First-principles data

[LAK] V3S4Se2 in P3m1: net magnetization = 0.34 μB per atom
[GGA-PBEsol] CoPdNi2 in P4/mmm: net magnetization = 0.89 μB per atom
[MGGAC] KBaAgVSe4 in I-4: net magnetization = 0.12 μB per atom
[r2SCAN meta-GGA] Mg3Mn2HgSe6 in P3m1 (remark: not the ground state): net magnetization = 0.83 μB per atom
[rev-vdW-DF2+SOC] PtCoNi2Si2 in P4mm, on the lattice of PtPdNi2Si2: net magnetization = 0.04 μB per atom
[AM05] K3MgCoBiO6 in C2: net magnetization = 0.25 μB per atom
[r2SCAN meta-GGA] Gd3Na2InS6 in C2/m: net magnetization = 1.75 μB per atom
[N12-SX] MoN2F4 in P-1, at 1 GPa: net magnetization = 0.29 μB per atom
[LDA (VWN)] Ti3RuCu4 in P4/mmm: net magnetization = 0.00 μB per atom
[GGA-PBEsol] CsFeF6 in R-3m: net magnetization = 0.38 μB per atom
[PBEsol+SOC] NaRhF6 in R-3, -2.4% biaxial strain in the (0001) plane: net magnetization = 0.25 μB per atom
[r2SCAN meta-GGA] HfIrCo4 in F-43m: net magnetization = 1.19 μB per atom
[DFT-LDA] ZrMn2As2 in I4/mmm: net magnetization = 0.96 μB per atom
[r2SCAN meta-GGA] Mn2SnS4 in Cmmm, +2.25% shear strain between [010] and [100]: net magnetization = 0.00 μB per atom
[GGA-PBEsol] TiNi2Si2 in P4/mbm, on the lattice of MoNi2Si2 (remark: doubtful): net magnetization = 0.04 μB per atom
[PBEsol+SOC] CaCoAuGe2 in F222: net magnetization = 0.26 μB per atom
[SCAN] FeCoSi2 in P4/mmm: net magnetization = 0.28 μB per atom
[r2SCAN meta-GGA] MgMnTeO6 in P312 (remark: not the ground state): net magnetization = 0.33 μB per atom
[r2SCAN+rVV10] Mo2OF8 in C2/m: net magnetization = 0.18 μB per atom
[TM] BaVNiP2 in I-4m2: net magnetization = 0.20 μB per atom
[r2SCAN0] Cs2MnCl5Br in I4mm: net magnetization = 0.33 μB per atom
[HSE06 hybrid DFT] EuAgSF in P4/nmm: net magnetization = 1.75 μB per atom
[HISS] Heusler ScCo2Sn, at 15 GPa: net magnetization = 0.73 μB per atom [observed: ScCo2Sn (Fm-3m) at ambient pressure: saturation moment per atom 0.255 μB (at 4.2 or 5 K)]
[GGA-PBEsol] ZrCo2As2 in I4/mmm, on the lattice of ZrCo2P2: net magnetization = 0.19 μB per atom